First-principles data

[HSE06 on r²SCAN geometries] amorphous InGaZnO4, O atom (bonded to 1 In, 1 Ga and 1 Zn; 2.75 Å from the defect) at an O vacancy holding one H (charge +1; as H on metal; the missing O was bonded to 3 In and 1 Zn; nearest metals Zn at 1.9 Å, In at 2.0 Å, In at 2.4 Å, In at 2.4 Å and Ga at 3.5 Å) (remark: such values missed their lab check; a learned potential made the glass): C_Q (e²qQ/h) of ¹⁷O = 4.48 MHz